First-principles data

According to GW (G0W0 from PBE), Cu2InGaO4 (#164) has a theoretical band gap of 1.65 eV.